ZnPbSn2S2Se2 (P2/m) by HSE06 (remark: doubtful: the cell and its end members may not have kept one structure) → energy of mixing ΔE$_{mix}$ (reference states: PbSnSSe and ZnSnSSe, both in space group P2/m) 51.53 meV per atom